Computed values

Task: estimate the PBEsol result for tetragonal InSbSe2 (P4/mmm, tetragonal).
Answer: min. optical phonon freq. at Γ (imag. as negative) 31.87 1/cm

Task: estimate the vdW-DF2 result for trigonal ordered In0.5Ga0.5P (P3m1, trigonal).
Answer: min. optical phonon freq. at Γ (imag. as negative) 60.14 1/cm

Q: What does MACE-MPA-0 (machine-learned potential) give for orthorhombic CdAu2GeTe4 (Amm2, orthorhombic)?
A: The min. optical phonon freq. at Γ (imag. as negative) is 12.08 1/cm.

Task: estimate the PET-OMat-S+D3(BJ) (machine-learned potential) result for trigonal C6H10O3 (P3_2, trigonal) (at 8 GPa).
Answer: min. optical phonon freq. at Γ (imag. as negative) 65.06 1/cm

Q: What does PBEsol give for orthorhombic Cu3BrI2 (Imm2, orthorhombic)?
A: The min. optical phonon freq. at Γ (imag. as negative) is 44.05 1/cm.

Q: What does PET-MAD-S 1.6 (machine-learned potential) give for rhombohedral RhTa (R-3m, rhombohedral)?
A: The min. optical phonon freq. at Γ (imag. as negative) is 78.08 1/cm.

Task: estimate the PBEsol result for tetragonal ordered AlAs0.8P0.2 (I-4, tetragonal).
Answer: min. optical phonon freq. at Γ (imag. as negative) 110.6 1/cm

Task: estimate the optB88-vdW result for hcp Cd (P6_3/mmc, hexagonal) (at 3 GPa).
Answer: min. optical phonon freq. at Γ (imag. as negative) 48.97 1/cm

Task: estimate the PET-MAD-S 1.6 (machine-learned potential) result for orthorhombic Zn3HgS2Se2 (Pmm2, orthorhombic).
Answer: min. optical phonon freq. at Γ (imag. as negative) 24.67 1/cm

Q: What does PBEsol give for V2WNb2 (R-3m)?
A: The min. optical phonon freq. at Γ (imag. as negative) is 154.9 1/cm.

Q: What does SevenNet-l3i5 (machine-learned potential) give for Ti2Ir7 (Fmmm)?
A: The min. optical phonon freq. at Γ (imag. as negative) is -85.20 1/cm.

Q: What does PBEsol give for zinc-blende AlAs (F-43m, cubic) (-1% biaxial strain in the (001) plane)?
A: The min. optical phonon freq. at Γ (imag. as negative) is 356.6 1/cm, the average electronic part of the relative permittivity is 9.499 and the direction-averaged n(0) is 3.082.
In the lab, unstrained AlAs (F-43m) shows an electronic permittivity of 8.5 and a refractive index of 3.2 (300 K).

Q: What does PET-OMat-S (machine-learned potential) give for orthorhombic Cd2Co (Fddd, orthorhombic)?
A: The min. optical phonon freq. at Γ (imag. as negative) is 41.42 1/cm.

Q: What does LDA give for rhombohedral HfSeH2 (R3m, rhombohedral)?
A: The min. optical phonon freq. at Γ (imag. as negative) is 171.9 1/cm.

Task: estimate the MACE-MPA-0 (machine-learned potential) result for hexagonal MoO3 (P6/mmm, hexagonal).
Answer: min. optical phonon freq. at Γ (imag. as negative) -233.4 1/cm

Q: What does MACE-MPA-0 (machine-learned potential) give for orthorhombic Ga2ZnLa (Cmcm, orthorhombic)?
A: The min. optical phonon freq. at Γ (imag. as negative) is 44.30 1/cm.

Task: estimate the rVV10 result for orthorhombic SiH3BrClF (Pnma, orthorhombic).
Answer: min. optical phonon freq. at Γ (imag. as negative) 13.24 1/cm

Q: What does PET-OMAD-S (machine-learned potential) give for triclinic HgSn2Zn2Te5 (P1, triclinic)?
A: The min. optical phonon freq. at Γ (imag. as negative) is 30.94 1/cm.

Task: estimate the r²SCAN result for tetragonal Cu4La2P3 (I-4m2, tetragonal).
Answer: min. optical phonon freq. at Γ (imag. as negative) 13.53 1/cm

Task: estimate the PET-MAD-S 1.6 (machine-learned potential) result for tetragonal Cd4Sb2S (I4/mmm, tetragonal).
Answer: min. optical phonon freq. at Γ (imag. as negative) -54.83 1/cm

Task: estimate the PET-OMat-S (machine-learned potential) result for orthorhombic Y8C2BiP3 (Amm2, orthorhombic).
Answer: min. optical phonon freq. at Γ (imag. as negative) -74.65 1/cm

Q: What does PET-OMAD-S (machine-learned potential) give for trigonal NbTi5C3 (P31m, trigonal)?
A: The min. optical phonon freq. at Γ (imag. as negative) is 214.7 1/cm.

Task: estimate the PET-OMat-S (machine-learned potential) result for rhombohedral VMnCo4S8 (R3m, rhombohedral).
Answer: min. optical phonon freq. at Γ (imag. as negative) 150.8 1/cm

Task: estimate the MACE-MPA-0 (machine-learned potential) result for hexagonal InGeSb (P6_3mc, hexagonal).
Answer: min. optical phonon freq. at Γ (imag. as negative) 39.96 1/cm

Task: estimate the vdW-DF2 result for rhombohedral Bi2PdSrO6 (R3, rhombohedral).
Answer: min. optical phonon freq. at Γ (imag. as negative) 74.45 1/cm

Q: What does PBEsol give for Ti2Ru2CoCuAl2 (P-4m2)?
A: The min. optical phonon freq. at Γ (imag. as negative) is 144.1 1/cm.

Task: estimate the PET-MAD-S 1.6 (machine-learned potential) result for tetragonal Sn4PbS2Te3 (I4/mmm, tetragonal).
Answer: min. optical phonon freq. at Γ (imag. as negative) -126.3 1/cm

Task: estimate the MACE-MPA-0 (machine-learned potential) result for orthorhombic CoMnLaP2 (F222, orthorhombic).
Answer: min. optical phonon freq. at Γ (imag. as negative) 79.11 1/cm

Task: estimate the PBEsol result for cubic ZnUBa2O6 (Fm-3m, cubic) (+1.5% biaxial strain in the (001) plane).
Answer: min. optical phonon freq. at Γ (imag. as negative) -77.00 1/cm, average electronic part of the relative permittivity 4.922 and direction-averaged n(0) 2.219

Task: estimate the MACE-MPA-0 (machine-learned potential) result for hexagonal ZrMoV2N4 (P-6m2, hexagonal).
Answer: min. optical phonon freq. at Γ (imag. as negative) 115.4 1/cm

Q: What does MACE-MPA-0 (machine-learned potential) give for monoclinic SnCdSi2O7 (C2, monoclinic)?
A: The min. optical phonon freq. at Γ (imag. as negative) is 46.74 1/cm.

Task: estimate the MACE-MPA-0 (machine-learned potential) result for trigonal W3TiSi2C6 (P3m1, trigonal).
Answer: min. optical phonon freq. at Γ (imag. as negative) -34.06 1/cm